Simulation summary

[HISS+SOC] Al₂Te₅ (C2/m), 2D slab, 3 ML: conduction band minimum below the vacuum level = 3.63 eV
[BEEF-vdW] YSc2N3 (Pmmn), (100) surface, 9.7 Å film: conduction band minimum below the vacuum level = 2.70 eV
[r2SCAN] (11-20) AlIn₄N₂As₃ surface (R3m), 5.9 Å thick film: conduction band minimum below the vacuum level = 4.53 eV
[sX-LDA] InGa2AlO6 (C2/c), (110) surface, 13.0 Å film: conduction band minimum below the vacuum level = 4.54 eV